Computed values

PBEsol gives Cu1 Fe4 Ta5 (No. 123) a formation energy of -0.1 eV per atom.
MACE-MPA-0 (machine-learned potential) gives Au3 In3 Ni4 (No. 10) a formation energy of -0.1 eV per atom.
r2SCAN gives Co5 Mo1 Ru1 W1 (No. 1) a formation energy of 0.1 eV per atom.
LAK predicts that Cu1 Ir2 Li1 O6 (No. 146) (remark: doubtful: it includes the strain energy of another functional's geometry) has a formation energy of -1.1 eV per atom.
PBEsol gives Ca2 Mo2 N1 O5 (No. 123) a formation energy of -2.2 eV per atom.
r2SCAN+rVV10 predicts that Ga2 Mn1 O8 Sb1 (No. 65) (remark: doubtful: it includes the strain energy of another functional's geometry) has a formation energy of -1.8 eV per atom.
HSE06 predicts that Ba1 Sn3 Zn1 (No. 107) (remark: doubtful: it includes the strain energy of another functional's geometry) has a formation energy of -0.4 eV per atom.
LDA gives cesium hexafluororhenate(IV) (Cs2ReF6) (No. 164) (remark: doubtful: it includes the strain energy of another functional's geometry) a formation energy of -2.7 eV per atom.
WC predicts that Al5 As6 Bi1 In2 (No. 160) (remark: doubtful: it includes the strain energy of another functional's geometry) has a formation energy of -0.3 eV per atom.
PET-OMat-S (machine-learned potential) gives Cd3 Mg2 S4 Se1 (No. 119) a formation energy of -0.9 eV per atom.
r2SCAN+D3(BJ) predicts that InSb2Se4 (Cm) (Cm order) has a formation energy of -0.3 eV per atom.
r2SCAN+rVV10 gives Mo2 Nb1 Rh2 W1 (No. 44) (remark: doubtful: it includes the strain energy of another functional's geometry) a formation energy of 0.1 eV per atom.